Calculated properties

ZnAu2F8 (space group C2/m) / r2SCAN+rVV10 / exfoliation energy: 24.8 meV/Å² / exfoliation energy: 65 meV/atom / layer ionisation energy: 8.47 eV / layer electron affinity: 6.13 eV
NbSe2 (space group P-3m1) / r2SCAN+rVV10 / exfoliation energy: 24.7 meV/Å² / exfoliation energy: 87 meV/atom / layer states at Fermi level: 0.47 per eV per atom / layer work function: 5.10 eV / layer net moment: 0.43 μB per formula unit
ScTaS4 (space group P2/m) / r2SCAN+rVV10 / exfoliation energy: 19.8 meV/Å² / exfoliation energy: 72 meV/atom / layer ionisation energy: 6.39 eV / layer electron affinity: 5.97 eV
AgCo2F12 (space group P-1) / r2SCAN+U+rVV10 / exfoliation energy: 17.9 meV/Å² / exfoliation energy: 26 meV/atom / layer ionisation energy: 10.28 eV / layer electron affinity: 9.48 eV
Al2Si2O5(OH)4 (space group Cc) / r2SCAN+rVV10 / exfoliation energy: 32.4 meV/Å² / exfoliation energy: 44 meV/atom / exfoliation energy without relaxing the layer: 64.3 meV/Å² / layer step in vacuum level: 1.90 eV
platinum(II) sulfate (space group Ibam) / r2SCAN+rVV10 / exfoliation energy: 19.5 meV/Å² / exfoliation energy: 58 meV/atom / layer ionisation energy: 7.27 eV
CuTaNbS4 (space group P3m1) / r2SCAN+rVV10 / exfoliation energy: 24.7 meV/Å² / exfoliation energy: 34 meV/atom / exfoliation energy from a better stacking: 26.4 meV/Å² / layer states at Fermi level: 0.31 per eV per atom / layer step in vacuum level: 0.23 eV
LaNiI (space group P-3m1) / r2SCAN+rVV10 / exfoliation energy: 14.9 meV/Å² / exfoliation energy: 38 meV/atom / layer ionisation energy: 4.70 eV